Calculated properties

Task: estimate the r²SCAN result for VP2 (space group C2/m).
Answer: stiffness matrix element C44 161 GPa, stiffness matrix element C55 128 GPa, stiffness matrix element C66 120 GPa, stiffness matrix element C15 2.2 GPa, stiffness matrix element C25 20.3 GPa and stiffness matrix element C35 -16.6 GPa

Q: What does r²SCAN give for Sc2Mg3Cu4 (space group P-3m1)?
A: The stiffness matrix element C11 is 144 GPa, the stiffness matrix element C12 is 56.4 GPa, the stiffness matrix element C13 is 38.5 GPa, the stiffness matrix element C33 is 141 GPa, the stiffness matrix element C44 is 29.5 GPa and the stiffness matrix element C14 is 16.0 GPa.

Task: estimate the r²SCAN+rVV10 result for La2SiP (space group Cmcm).
Answer: stiffness matrix element C44 24.7 GPa, stiffness matrix element C55 78.6 GPa and stiffness matrix element C66 34.7 GPa

Task: estimate the r²SCAN result for KZnP (space group P6_3/mmc).
Answer: stiffness matrix element C11 126 GPa, stiffness matrix element C12 32.9 GPa, stiffness matrix element C13 11.1 GPa, stiffness matrix element C33 53.5 GPa and stiffness matrix element C44 18.9 GPa

Q: What does r²SCAN give for CaY2O4 (space group Cmcm)?
A: The stiffness matrix element C44 is 80.1 GPa, the stiffness matrix element C55 is 14.2 GPa and the stiffness matrix element C66 is 55.2 GPa.

Task: estimate the r²SCAN result for Cd4OS3 (space group Pmn2_1).
Answer: stiffness matrix element C11 92.7 GPa, stiffness matrix element C12 60.6 GPa, stiffness matrix element C13 54.3 GPa, stiffness matrix element C22 93.3 GPa, stiffness matrix element C23 54.5 GPa and stiffness matrix element C33 100 GPa

Q: What does r²SCAN give for NbV5Ir2 (space group P-4m2)?
A: The stiffness matrix element C11 is 480 GPa, the stiffness matrix element C12 is 135 GPa, the stiffness matrix element C13 is 140 GPa, the stiffness matrix element C33 is 457 GPa, the stiffness matrix element C44 is 105 GPa and the stiffness matrix element C66 is 105 GPa.

Q: What does r²SCAN give for SrAgP2O7 (space group P2_1/c)?
A: The stiffness matrix element C11 is 112 GPa, the stiffness matrix element C12 is 48.3 GPa, the stiffness matrix element C13 is 45.7 GPa, the stiffness matrix element C22 is 119 GPa, the stiffness matrix element C23 is 29.6 GPa and the stiffness matrix element C33 is 101 GPa.

Task: estimate the r²SCAN result for rock-salt InN (space group Fm-3m).
Answer: stiffness matrix element C11 293 GPa, stiffness matrix element C12 132 GPa and stiffness matrix element C44 135 GPa

Q: What does r²SCAN give for MoFeRuZn (space group F-43m)?
A: The stiffness matrix element C11 is 234 GPa, the stiffness matrix element C12 is 186 GPa and the stiffness matrix element C44 is 114 GPa.

Task: estimate the r²SCAN+rVV10 result for C3H10BaNO9P3 (space group P-1).
Answer: stiffness matrix element C11 72.6 GPa, stiffness matrix element C12 20.2 GPa, stiffness matrix element C13 29.7 GPa, stiffness matrix element C22 55.3 GPa, stiffness matrix element C23 27.6 GPa and stiffness matrix element C33 105 GPa

Q: What does r²SCAN give for La3Ni2Pd2Si4 (space group Immm)?
A: The stiffness matrix element C44 is 54.4 GPa, the stiffness matrix element C55 is 35.6 GPa and the stiffness matrix element C66 is 42.2 GPa.

Q: What does r²SCAN+U give for BaSrLaWO6 (space group P-1)?
A: The stiffness matrix element C44 is 45.8 GPa, the stiffness matrix element C55 is 39.1 GPa, the stiffness matrix element C66 is 70.9 GPa, the stiffness matrix element C14 is 3.9 GPa, the stiffness matrix element C15 is 3.6 GPa and the stiffness matrix element C16 is 4.9 GPa.

Task: estimate the r²SCAN+rVV10 result for CdSb2 (space group Pna21).
Answer: stiffness matrix element C11 59.8 GPa, stiffness matrix element C12 30.7 GPa, stiffness matrix element C13 29.6 GPa, stiffness matrix element C22 56.0 GPa, stiffness matrix element C23 33.2 GPa and stiffness matrix element C33 56.6 GPa

Q: What does r²SCAN+U give for Ag2CuNiF6 (space group P2_1/c)?
A: The stiffness matrix element C46 is 1.3 GPa.

Q: What does r²SCAN give for ZrCuGe (space group I4/mmm)?
A: The stiffness matrix element C11 is 239 GPa, the stiffness matrix element C12 is 110 GPa, the stiffness matrix element C13 is 72.9 GPa, the stiffness matrix element C33 is 274 GPa, the stiffness matrix element C44 is 72.7 GPa and the stiffness matrix element C66 is 133 GPa.